Calculated properties

## 4H-SiC (P6_3mc, No. 186), magnesium replacing silicon neighboring a carbon vacancy defect, 4H polytype, charge -1, spin 1/2, on the hexagonal site of C and the quasi-cubic site of Si, about Cs symmetry, nucleus: Si with 4 C at 1.88 to 1.89 Å, 3.01 Å from the atom with the most spin
r2SCAN on HSE06 geometries results
site spin magnetisation (Voronoi-cell integration): 0.021 electrons

## low quartz (SiO2), carbon replacing silicon neighboring phosphorus replacing silicon, charge 0, spin 1/2, about C1 symmetry, nucleus: Si with 4 O at 1.61 to 1.62 Å, 2.89 Å from the atom with the most spin
r2SCAN on HSE06 geometries results
remark: this charge is never the stable one
site spin magnetisation (Voronoi-cell integration): 0.014 electrons

## monoclinic ZrO2 (P2_1/c, No. 14), nitrogen replacing oxygen neighboring the hydrogen interstitial, charge -1, spin 1/2, on the O site with 3 Zr at a mean 2.09 Å, about C1 symmetry, nucleus: Zr with 7 O at 2.03 to 2.30 Å, 3.97 Å from the atom with the most spin
r2SCAN on HSE06 geometries results
remark: this charge is never the stable one
site spin magnetisation (Voronoi-cell integration): 0.032 electrons

## diamond cubic Si, nitrogen-vacancy complex, charge 0, spin 1/2, about Cs symmetry, nucleus: Si with 4 Si at 2.34 to 2.38 Å, 5.9 Å from the atom with the most spin, mean of 2 alike
r2SCAN on HSE06 geometries results
site spin magnetisation (Voronoi-cell integration): 0.028 electrons

## monoclinic HfO2 (P21/c), In on Hf's site, charge +1, spin 1, about C1 symmetry, nucleus: Hf with 7 O at 2.07 to 2.19 Å, 3.7 Å from the atom with the most spin
DD-PBE0 on HSE06 geometries results
remark: a lower, rearranged state exists
site spin magnetisation (Voronoi-cell integration): -0.017 electrons

## beta-Si3N4, titanium replacing silicon, charge -2, spin 1, about Cs symmetry, nucleus: Si with 4 N at 1.63 to 1.76 Å, 3.0 Å from the atom with the most spin, mean of 2 alike
PBEsol on HSE06 geometries results
site spin magnetisation (Voronoi-cell integration): 0.021 electrons

## sinoite (Si2N2O), phosphorus replacing silicon neighboring the hydrogen interstitial, charge -1, spin 1/2, about C1 symmetry, nucleus: Si with 1 O at 1.62 Å and 3 N at 1.73 to 1.74 Å, 3.11 Å from the atom with the most spin
hybrid DFT (HSE06) results
remark: this charge is never the stable one
site spin magnetisation (Voronoi-cell integration): 0.007 electrons
N_s↑ − N_s↓ in the atom's PAW sphere: 0.002 electrons
atomic p spin population ρ_p (PAW sphere): 0.003 electrons
d contribution to the site's PAW-sphere spin magnetisation: 0.002 electrons

## cubic diamond (C), substitutional chlorine, charge +1, spin 1, about C2v symmetry, nucleus: C with 3 C at 1.48 Å and 1 Cl at 2.03 Å, with the most spin, mean of 2 alike
r2SCAN on HSE06 geometries results
site spin magnetisation (Voronoi-cell integration): 0.614 electrons

## zinc-blende Si0.5Ge0.5 (F-43m, No. 216), silicon interstitial, an ordered alloy, charge -1, spin 1/2, about C1 symmetry, nucleus: Si with 4 Si at 2.35 to 2.46 Å and 1 Ge at 2.53 Å, part of the defect, 2.53 Å from the atom with the most spin
r2SCAN on HSE06 geometries results
remark: the state is in doubt; probably depends on the cell's size
site spin magnetisation (Voronoi-cell integration): 0.026 electrons

## bixbyite In2O3 (Ia-3, No. 206), manganese replacing indium, charge +1, spin 3/2, on the In site with 6 O at a mean 2.18 Å, about S6 symmetry, nucleus: Mn with 6 O at 1.96 Å, part of the defect and with the most spin
PBEsol on HSE06 geometries results
site spin magnetisation (Voronoi-cell integration): 2.836 electrons

## InGaZnO4 (P2/m), Si on Ga's site next to Zn on Ga's site, Ga and Zn ordered in rows, charge +1, spin 1/2, about C1 symmetry, nucleus: Zn with 5 O at 1.95 to 2.17 Å, part of the defect, 2.15 Å from the atom with the most spin
DD-PBE0 on HSE06 geometries results
site spin magnetisation (Voronoi-cell integration): -0.004 electrons

## ZrSiO4 (I41/amd), vacancy of Si, charge -3, spin 1/2, about Cs symmetry, nucleus: Si with 4 O at 1.62 to 1.63 Å, 3.74 Å from the atom with the most spin
PBEsol on HSE06 geometries results
remark: this charge is never the stable one
site spin magnetisation (Voronoi-cell integration): 0.011 electrons